wurtzite GaN, P-for-N substitution neighboring a Fe-for-Ga substitution, charge 0, spin 5/2, about C3v symmetry, nucleus: Ga with 4 N at 1.93 to 1.96 Å, 2.94 Å from the atom with the most spin, mean of 3 alike / r²SCAN on HSE06 geometries (remark: the isotropic part lacks core polarization; in a test radical the isotropic part was over 25% off the all-electron value) / ⁶⁹Ga isotropic hyperfine coupling 7.07 MHz / Ga-69 dipolar hyperfine constant A_dip (A∥ = A_iso + 2A_dip) 0.90 MHz
monoclinic Ga2O3, C at an interstitial site, charge +1, spin 1/2, about C1 symmetry, nucleus: Ga with 6 O at 1.92 to 2.14 Å, 4.58 Å from the atom with the most spin / r²SCAN on HSE06 geometries (remark: this charge is never the stable one; the isotropic part lacks core polarization; in a test radical the isotropic part was over 25% off the all-electron value) / ⁶⁹Ga isotropic hyperfine coupling 62.5 MHz / Ga-69 dipolar hyperfine constant A_dip (A∥ = A_iso + 2A_dip) 1.90 MHz